Computed values

GGA-PBEsol gives a Ga-for-Au substitution (Ga_Au) in SnAu2In2 [P-3m1, trigonal] (on 1 of 12 sublattice sites) an energy of substitution of 0.43 eV.
rev-vdW-DF2 predicts that a Bi-for-Te substitution (Bi_Te) (site 2 of 3) in GaBa2Te4 [P21/m, monoclinic] (on 1 of 16 sublattice sites) (remark: doubtful: it includes the strain energy of another functional's geometry) has an energy of substitution of 2.00 eV.
GGA-PBEsol gives Mn substituting for Fe in Nb2V3Fe [R-3m] (1 in 4) an energy of substitution of -0.15 eV.
HSE predicts that As substituting for Sn in Y2ZnSn [P-1] (1 in 8) has an energy of substitution of -1.12 eV.
PET-OMat-S (machine-learned potential) predicts that a Fe-for-Si substitution (Fe_Si) in Ag2BeSiTe4 [I-4, tetragonal] (on 1 of 4 sublattice sites) has an energy of substitution of 0.97 eV.
r²SCAN predicts that an Au-for-Hg substitution (Au_Hg) in HgPd5P [P4/mmm, tetragonal] (on 1 of 4 sublattice sites) has an energy of substitution of 0.49 eV.
r²SCAN gives Te substituting for Se (next to 2 Ba, 1 Ca and 3 Sr) in BaSr2CaSe4 [P2/m] (1 in 16) an energy of substitution of 0.90 eV.
PET-MAD-S 1.6 (machine-learned potential) predicts that a Bi-for-Pd substitution (Bi_Pd) in β-CuPd (on 1 of 16 sublattice sites) has an energy of substitution of 0.88 eV.
GGA-PBEsol predicts that a La-for-Zr substitution (La_Zr) in cubic Laves phase Co2Zr (on 1 of 8 sublattice sites) has an energy of substitution of 1.41 eV.
GGA-PBEsol predicts that an Ag-for-Mg substitution (Ag_Mg) (site 3 of 3) in Cd3Mg3S5Se [Pm, monoclinic] (on 1 of 6 sublattice sites) has an energy of substitution of 3.61 eV.
GGA-PBEsol gives a Sn-for-In substitution (Sn_In) (site 2 of 3) in GaIn3Cu2 [P-4m2, tetragonal] (on 1 of 12 sublattice sites) an energy of substitution of -0.07 eV.
PET-MAD-S 1.6 (machine-learned potential) gives Sb substituting for Se (site 1 of 3) in Ge4SSe3 [P21] (1 in 12) (remark: doubtful: it includes the strain energy of another functional's geometry) an energy of substitution of 1.53 eV.
GGA-PBEsol predicts that a P-for-O substitution (P_O) in quadruple perovskite Cu3Ru4LaO12 (on 1 of 24 sublattice sites) has an energy of substitution of 2.88 eV.
AM05 gives Ga substituting for Ge (6-fold site) in SrGe2O5 [C2/c] (1 in 8) (remark: doubtful: it includes the strain energy of another functional's geometry) an energy of substitution of 1.27 eV.
r²SCAN predicts that a Cd-for-Ag substitution (Cd_Ag) in AgPtF4 [Fmmm, orthorhombic] (on 1 of 4 sublattice sites) has an energy of substitution of -3.22 eV.
HSE06+D3(BJ) gives an I-for-Se substitution (I_Se) (site 3 of 4) in ReMo3S4Se4 [P3m1, trigonal] (on 1 of 12 sublattice sites) an energy of substitution of 1.72 eV.
HSE gives a Pb-for-Ag substitution (Pb_Ag) in GaAg2SrGe [I4mm, tetragonal] (on 1 of 10 sublattice sites) (remark: doubtful: it includes the strain energy of another functional's geometry) an energy of substitution of 0.03 eV.
r²SCAN gives a Zn-for-Ga substitution (Zn_Ga) in GaAgBaGe2 [I-4m2, tetragonal] (on 1 of 5 sublattice sites) an energy of substitution of -0.13 eV.
GGA-PBEsol gives a P-for-N substitution (P_N) (5-fold site) in K2BC3N3 [Fdd2, orthorhombic] (on 1 of 12 sublattice sites) an energy of substitution of 2.13 eV.
r²SCAN gives a Nb-for-Zr substitution (Nb_Zr) in AlB2-type ZrB2 [P6/mmm, hexagonal] (on 1 of 8 sublattice sites) an energy of substitution of 0.92 eV.
r²SCAN+rVV10+SOC predicts that a S-for-As substitution (S_As) in chalcopyrite SnZnAs2 (on 1 of 16 sublattice sites) (remark: doubtful: it includes the strain energy of another functional's geometry) has an energy of substitution of 0.03 eV.
HSE predicts that an In-for-Hf substitution (In_Hf) in TiHfTe4 [Imma, orthorhombic] (on 1 of 4 sublattice sites) has an energy of substitution of 2.51 eV.
GGA-PBEsol predicts that Ca substituting for K in KAuCdSe2 [P-1] (1 in 6) has an energy of substitution of -0.10 eV.
LDA predicts that a Ni-for-Pt substitution (Ni_Pt) in fluorite-type Sn2Pt (on 1 of 8 sublattice sites) has an energy of substitution of 0.85 eV.
SCAN+rVV10 gives Cd on a lattice site (Cd_Bi) in Bi-I (on 1 of 32 sublattice sites) (remark: doubtful: it includes the strain energy of another functional's geometry) an energy of substitution of 0.87 eV.
MACE-MPA-0 (machine-learned potential) predicts that an Au-for-Ru substitution (Au_Ru) (next to 3 La and 6 Mg) in RuLaMg [P31m, trigonal] (on 1 of 9 sublattice sites) has an energy of substitution of -1.74 eV.
rVV10 gives a S-for-Se substitution (S_Se) (site 2 of 2) in NbSe2 [P63/mmc, hexagonal] (on 1 of 32 sublattice sites) (remark: doubtful: the cells may differ in a second way, such as a distortion that only some of them made, so their differences needn't come from the stated change) an energy of substitution of -0.63 eV.
LDA gives a Se-for-P substitution (Se_P) in SnZnPSb [I212121, orthorhombic] (on 1 of 8 sublattice sites) (remark: doubtful: it includes the strain energy of another functional's geometry) an energy of substitution of -0.11 eV.
mBEEF predicts that a S-for-O substitution (S_O) (next to 2 Te) in CaTeO4 [Pbcn, orthorhombic] (on 1 of 32 sublattice sites) (remark: doubtful: it includes the strain energy of another functional's geometry) has an energy of substitution of 3.41 eV.
LDA gives a Cl-for-O substitution (Cl_O) (site 4 of 8) in V2WNbO8 [Cm, monoclinic] (on 1 of 24 sublattice sites) (remark: doubtful: it includes the strain energy of another functional's geometry) an energy of substitution of 4.08 eV.
r²SCAN predicts that W substituting for Ge in GeCu2O4 [Fddd] (1 in 4) has an energy of substitution of -1.00 eV.
r²SCAN gives a Cl-for-vanadium substitution (Cl_V) (site 3 of 3) in V5S8 [C2/m, monoclinic] (on 1 of 10 sublattice sites) an energy of substitution of 4.43 eV.